Calculated properties

At the transition-state theory on rev-vdW-DF2//r²SCAN+rVV10 level, the reaction O-H* + MoOF4 → O-MoOF3* + HF at a full inhibitor layer of (dimethylamino)trimethylsilane (bound by SiMe3(NMe2) + H* → SiC3H9* + C2H7N; 2.7 per nm²), less one molecule per cell, on amorphous Al₂O₃ with 7.2 OH/nm² (supercell area 1.11 nm², p_gas = 10 Pa) (remark: not checked against measurements; one patch of a glass that a learned potential made; the slab has a lower form; with estimated vibrations) shows a lg(r_net / s⁻¹) per site, competing pathways excluded, T = 250 °C of 4.2, a lg(r_net / s⁻¹) per site, competing pathways excluded, T = 400 °C of 3.6 and a lg(r_net / s⁻¹) per site, competing pathways excluded, T = 550 °C of 3.0.
According to transition-state theory on optB88-vdW//r²SCAN+rVV10, the reaction Ru(EtCp)(dmpd) → C14H19Ru* + H* (by C-H scission; Ru(EtCp)(dmpd) = (2,4-dimethylpentadienyl)(ethylcyclopentadienyl)ruthenium) at a full inhibitor layer of acetylacetone (enol) (bound by Hacac → C5H7O2* + ½ H2; 2.5 per nm²) on bare Ru(0001) slab (supercell area 1.57 nm², p_gas = 10 Pa) (remark: not checked against measurements; assumes that the H is carried off; the inhibitors move aside, over an unknown barrier; with estimated vibrations) has a lg(r_net / s⁻¹) per site, competing pathways excluded, T = 150 °C of -5.5, a lg(r_net / s⁻¹) per site, competing pathways excluded, T = 250 °C of -4.7 and a lg(r_net / s⁻¹) per site, competing pathways excluded, T = 350 °C of -4.0.
According to transition-state theory on r²SCAN+rVV10, the reaction O-[C2H6ClSi]* + Ru(EtCp)2 → O-Ru(EtCp)* + [C2H6ClSi]EtCp (Ru(EtCp)2 = bis(ethylcyclopentadienyl)ruthenium) at a full inhibitor layer of dichlorodimethylsilane (bound by SiMe2Cl2 + H* → SiC2H6Cl* + HCl; 2.8 per nm²) on amorphous SiO₂ with 4.1 OH/nm² (supercell area 1.45 nm², p_gas = 10 Pa) (remark: not checked against measurements; from a constrained structure, not a true saddle; one patch of a glass that a learned potential made; the final products' energy is unknown; the slab has a lower form; with estimated vibrations) has a lg(r_net / s⁻¹) per site, competing pathways excluded, T = 150 °C of -56.8, a lg(r_net / s⁻¹) per site, competing pathways excluded, T = 250 °C of -46.6 and a lg(r_net / s⁻¹) per site, competing pathways excluded, T = 350 °C of -39.6.
At the transition-state theory on r²SCAN+rVV10 level, the reaction HfCl4 → HfCl3* + Cl* on bare Pt(111) (1.07 nm² cell, gas at 10 Pa) (remark: this method missed its lab check on sticking probabilities; its electronic state is in doubt; the product can fall back, so it assumes a further step that takes 1 s) shows a lg(r_net / s⁻¹) per site, competing pathways excluded, T = 150 °C of 0.8, a lg(r_net / s⁻¹) per site, competing pathways excluded, T = 250 °C of 0.8, a lg(r_net / s⁻¹) per site, competing pathways excluded, T = 350 °C of 0.8 and a lg(r_net / s⁻¹) per site, competing pathways excluded, T = 450 °C of 0.6.
At the transition-state theory on rev-vdW-DF2//r²SCAN+rVV10 level, the reaction O-H* + HfCp2Cl2 → O-Hf(C5H5)Cl2* + CpH (HfCp2Cl2 = dichlorobis(cyclopentadienyl)hafnium) on a-WO₃ surface (4.1 OH nm⁻²) representing the native oxide of tungsten (supercell area 1.46 nm², p_gas = 10 Pa) (remark: this method missed its lab check on sticking probabilities; a lower path may exist; one patch of a glass that a learned potential made; with estimated vibrations) shows a lg(r_net / s⁻¹) per site, competing pathways excluded, T = 150 °C of -6.4, a lg(r_net / s⁻¹) per site, competing pathways excluded, T = 250 °C of -5.6, a lg(r_net / s⁻¹) per site, competing pathways excluded, T = 350 °C of -5.1 and a lg(r_net / s⁻¹) per site, competing pathways excluded, T = 450 °C of -4.7.
According to transition-state theory on r²SCAN+rVV10, the reaction N-H* + MoO2Br2 → N-MoO2Br* + HBr at a full inhibitor layer of acetylacetone (enol) (bound by Hacac + NH2* → C5H7O2* + NH3; 3.4 per nm²) on amorphous Si3N4 with 4.3 NH2 and 4.3 NH per nm² (1.16 nm² cell, gas at 10 Pa) (remark: not checked against measurements; a higher saddle may lie on the way; an unconfirmed saddle; its edge-sharing tetrahedra may be unusually reactive; one patch of a glass that a learned potential made; other bonds change too; the separated products may be too high; the slab has a lower form; with estimated vibrations) has a lg(r_net / s⁻¹) per site, competing pathways excluded, T = 250 °C of -14.0, a lg(r_net / s⁻¹) per site, competing pathways excluded, T = 400 °C of -10.9 and a lg(r_net / s⁻¹) per site, competing pathways excluded, T = 550 °C of -8.9.
At the transition-state theory on optB88-vdW//r²SCAN+rVV10 level, the reaction MoCl5 → MoCl4* + Cl* at a full inhibitor layer of butanoic acid (bound by nPrCOOH → C4H7O* + O* + ½ H2; 3.9 per nm²), less one molecule per cell, on bare Mo(110) slab (supercell area 1.54 nm², p_gas = 10 Pa) (remark: not checked against measurements; other bonds change too; with estimated vibrations) shows a lg(r_net / s⁻¹) per site, competing pathways excluded, T = 250 °C of 4.1, a lg(r_net / s⁻¹) per site, competing pathways excluded, T = 400 °C of 4.1 and a lg(r_net / s⁻¹) per site, competing pathways excluded, T = 550 °C of 4.0.
At the transition-state theory on rev-vdW-DF2//r²SCAN+rVV10 level, the reaction O-H* + MoO2Cl2 → O-MoO2Cl* + HCl at a full inhibitor layer of aniline (bound by aniline + OH* → C6H6N* + H2O; 2.7 per nm²), less one molecule per cell, on amorphous TiO₂ with 4.1 OH/nm² (supercell area 1.46 nm², p_gas = 10 Pa) (remark: not checked against measurements; one patch of a glass that a learned potential made; with estimated vibrations) shows a lg(r_net / s⁻¹) per site, competing pathways excluded, T = 250 °C of 2.0, a lg(r_net / s⁻¹) per site, competing pathways excluded, T = 400 °C of 1.3 and a lg(r_net / s⁻¹) per site, competing pathways excluded, T = 550 °C of 1.0.
According to transition-state theory on rev-vdW-DF2//r²SCAN+rVV10, the reaction Ru(dmpd)2 → Ru(dmpd)* + dmpd* (with further changes of bonds; Ru(dmpd)2 = bis(2,4-dimethylpentadienyl)ruthenium) on bare C54 TiSi₂(001) surface (supercell area 1.57 nm², p_gas = 10 Pa) (remark: this method missed its lab check on sticking probabilities; a higher saddle may lie on the way; crowded by its periodic images; includes a rearrangement of the surface; other bonds change too; the adsorbed molecule has a nearly broken bond; the product can fall back, so it assumes a further step that takes 1 s; the saddle may be that of another motion; the slab has a lower form; with estimated vibrations) has a lg(r_net / s⁻¹) per site, competing pathways excluded, T = 150 °C of -8.2, a lg(r_net / s⁻¹) per site, competing pathways excluded, T = 250 °C of -4.4, a lg(r_net / s⁻¹) per site, competing pathways excluded, T = 350 °C of -2.2 and a lg(r_net / s⁻¹) per site, competing pathways excluded, T = 450 °C of -1.8.
At the transition-state theory on rev-vdW-DF2//r²SCAN+rVV10 level, the reaction [C6H5N]H* + Ru(EtCp)(dmpd) → [C6H5N]Ru(EtCp)* + Hdmpd (Ru(EtCp)(dmpd) = (2,4-dimethylpentadienyl)(ethylcyclopentadienyl)ruthenium) at a full inhibitor layer of aniline (bound by aniline → C6H6N* + ½ H2; 4.5 per nm²) on pristine (100) surface of TiN (supercell area 1.78 nm², p_gas = 10 Pa) (remark: not checked against measurements; from a constrained structure, not a true saddle; its electronic state is in doubt; the final products' energy is unknown; with estimated vibrations) shows a lg(r_net / s⁻¹) per site, competing pathways excluded, T = 150 °C of -82.8, a lg(r_net / s⁻¹) per site, competing pathways excluded, T = 250 °C of -67.3 and a lg(r_net / s⁻¹) per site, competing pathways excluded, T = 350 °C of -56.7.
At the transition-state theory on HSE06-D3(BJ)//r²SCAN+rVV10 level, the reaction [C4H9S]* + HfCp2Cl2 → Cl* + [C4H9S]Hf(C5H5)2Cl (HfCp2Cl2 = dichlorobis(cyclopentadienyl)hafnium) at a full inhibitor layer of butanethiol (bound by BuSH + OH* → C4H9S* + H2O; 3.3 per nm²) on amorphous HfO₂ with 6.7 OH/nm² (supercell area 1.19 nm², p_gas = 10 Pa) (remark: not checked against measurements; an unconfirmed saddle; one patch of a glass that a learned potential made; the separated products may be too high; with estimated vibrations) shows a lg(r_net / s⁻¹) per site, competing pathways excluded, T = 150 °C of -4.4, a lg(r_net / s⁻¹) per site, competing pathways excluded, T = 250 °C of -2.8 and a lg(r_net / s⁻¹) per site, competing pathways excluded, T = 350 °C of -2.3.
According to transition-state theory on r²SCAN+rVV10, the reaction Hf(NMe2)4 → C8H23HfN4* + H* (by C-H scission; Hf(NMe2)4 = tetrakis(dimethylamido)hafnium) at a full inhibitor layer of benzenethiol (bound by PhSH → C6H5S* + ½ H2; 5.4 per nm²), less one molecule per cell, on bare Cu(111) slab (supercell area 1.48 nm², p_gas = 10 Pa) (remark: not checked against measurements; a higher saddle may lie on the way; a product has no bond to the surface, and might desorb; a surface atom is drawn up, over an unknown barrier; an unconfirmed saddle; assumes that the H is carried off; the inhibitors move aside, over an unknown barrier; with estimated vibrations) has a lg(r_net / s⁻¹) per site, competing pathways excluded, T = 150 °C of -31.9, a lg(r_net / s⁻¹) per site, competing pathways excluded, T = 250 °C of -26.8 and a lg(r_net / s⁻¹) per site, competing pathways excluded, T = 350 °C of -23.4.
At the transition-state theory on optB88-vdW//r²SCAN+rVV10 level, the reaction SiH(NMe2)3 → SiH(NMe2)2* + NMe2* (SiH(NMe2)3 = tris(dimethylamino)silane) on bare W(110) slab (supercell area 1.13 nm², p_gas = 10 Pa) (remark: r2SCAN+rVV10 missed its lab check on sticking probabilities; with estimated vibrations) shows a lg(r_net / s⁻¹) per site, competing pathways excluded, T = 150 °C of 4.3, a lg(r_net / s⁻¹) per site, competing pathways excluded, T = 250 °C of 4.3, a lg(r_net / s⁻¹) per site, competing pathways excluded, T = 350 °C of 4.2 and a lg(r_net / s⁻¹) per site, competing pathways excluded, T = 450 °C of 2.7.
At the transition-state theory on optB88-vdW//r²SCAN+rVV10 level, the reaction Si-H* + SiH3Me → Si-SiH2Me* + H2 (SiH3Me = methylsilane) on H-terminated Si₀.₅Ge₀.₅(100)-(2×1) (one H per dimer atom) (supercell area 1.22 nm², p_gas = 10 Pa) (remark: r2SCAN+rVV10 missed its lab check on sticking probabilities; one random arrangement of the alloy; other bonds change too; with estimated vibrations) shows a lg(r_net / s⁻¹) per site, competing pathways excluded, T = 150 °C of -20.2, a lg(r_net / s⁻¹) per site, competing pathways excluded, T = 250 °C of -16.1, a lg(r_net / s⁻¹) per site, competing pathways excluded, T = 350 °C of -13.3 and a lg(r_net / s⁻¹) per site, competing pathways excluded, T = 450 °C of -11.3.